Calculated properties

* Cd2HgF6 [P-6], (10-12)-oriented surface: r2SCAN+rVV10 surface energy γ 0.85 J m⁻²
* PdPtInPb [Cmcm], (010) surface: r2SCAN surface energy γ 0.53 J m⁻²
* Mo14K4N21 [R3], (0001)-oriented surface: r2SCAN surface energy γ 0.67 J m⁻²
* TbCsS2 [P6_3/mmc], (10-10)-oriented surface: r2SCAN+rVV10 surface energy γ 0.60 J m⁻²